DFT-r2SCAN predicts that Ta_Si at the Si core of the basal-plane 90° Shockley partial dislocation in SiC (space group P63mc) (4H polytype, Burgers vector 1/3⟨1-100⟩, line along ⟨11-20⟩, glide plane (0001), core structure: glide set, with the double-period reconstruction, one defect per 12.3 Å of line) has a distance between tantalum and its closest atom in the bulk, charge +1 of 2.02 angstrom and a Lowdin charge of Ta, bulk defect in charge state +1 of 1.27 e.